Simulation summary

| formula | symmetry | case | theory | remark | result | lab value |
|---|---|---|---|---|---|---|
| La2Cu3Al | P63/mmc | neutral Cu-on-Al antisite, 36-atom cell, from the pure elements | MACE-MPA-0 (machine-learned potential) | - | formation energy E_f 0.90 eV | - |
| cubic Nb4Sr3O12 | Im-3 | point defect Sr_Nb^{0}, 38-atom cell, chemical potentials of the pure elements | DFT (PBEsol) | - | formation energy E_f 1.47 eV | - |
| hexagonal Co2NiGe2(11-20) surface | P-6m2 | 3.9 Å thick film | HSE06 hybrid DFT | not the ground state; doubtful: it includes the strain energy of another functional's geometry | surface energy γ 1.12 J m⁻² | - |
| chalcopyrite silver aluminum sulfide | - | point defect In_Ag, 1/8 substitution | DD-r2SCANH | - | theoretical HOMO-LUMO energy gap ΔE_HL 1.690 eV | - |
| triclinic GaAlIn2Se4 | P1 | - | HSE12s | - | electron effective mass 0.18 m0 | - |
| rhombohedral PbBa2B6O12 | R-3 | point defect Rb_Ba, 1/4 substitution | HSE06 hybrid DFT | - | theoretical widest band gap in the vicinity of the Fermi level 3.772 eV; theoretical HOMO-LUMO energy gap ΔE_HL 1.093 eV; cell spin magnetic moment 1 μB; largest local spin magnetic moment μ_spin 0.237 μB | - |
| monoclinic Ni3Si4 | C2/m | - | MACE-MPA-0 (machine-learned potential) | - | atomic volume 12.9 Å³ per atom | - |
| Sn5Ge2Si5 | P3m1 | neutral Si-on-Ge antisite (site 2 of 2), 36-atom cell | r2SCAN meta-GGA | - | density of electronic states g(E) within roughly 0.4 eV on either side of the Fermi level 0.075 states/eV per atom | - |
| monoclinic lithium monophosphide | P21/c | point defect Te_P (4-fold site), 1/32 substitution | r2SCAN meta-GGA | - | lattice constant a 5.626 Å; cell length b 4.982 Å; lattice parameter c 10.35 Å; volumetric strain based on volume per atom 2.217 % | - |
| hexagonal CoFe3Ta2(10-10) surface | P63/mmc | 4.1 Å thick film | r2SCAN meta-GGA | - | density of electronic states g(E) within roughly 0.2 eV on either side of the Fermi level 0.932 states/eV per atom; degree of spin polarisation around E_F -14.21 %; largest local spin magnetic moment μ_spin 3.044 μB | - |
| tetragonal InCu | I4/m | point defect Va_In^{0}, 24-atom simulation cell, In-rich chemical potentials | DFT (PBEsol) | - | formation energy E_f 1.22 eV | - |
| trigonal W3ZrHf2N6 | P3 | - | DFT-LDA | doubtful: it includes the strain energy of another functional's geometry | mixing energy relative to HfWN2 and ZrWN2 in the P-6 structure 2.456 meV per atom | - |
| orthorhombic GaCrMgS4 | Imma | point defect Ga_Cr^{0}, cell size N_atoms = 28 | PBEsol+DMFT | - | maximum long-time d-shell magnetic moment in the paramagnetic phase 3.139 μB; largest instantaneous d-shell magnetic moment 3.344 μB | - |
| rhombohedral strontium hafnate | R-3 | point defect Va_Sr^{0}, cell size N_atoms = 30 | WC | - | theoretical widest band gap in the vicinity of the Fermi level 4.510 eV; theoretical HOMO-LUMO energy gap ΔE_HL 0.000 eV | undoped SrHfO3 (cubic perovskite, Pm-3m): band gap = 6.1 eV |
| orthorhombic CaLiSb(001) surface | Pnma | 12.3 Å thick film | r2SCAN meta-GGA | - | surface energy γ 0.76 J m⁻² | - |
| WAl4 | P1 | Pb substituting for W (11-fold site), 1 in 6 | r2SCAN meta-GGA | - | ΔE_sub 3.41 eV | - |